DFT results

Q: What does DFT (r2SCAN) give for LiCuAg2ZrSe4 in P-42m, #111 (remark: doubtful: the cell and its end members may not have kept one structure)?
A: The energy of mixing from LiAg3ZrSe4 and LiCu3ZrSe4 in the P-43m structure is -13.23 meV/atom.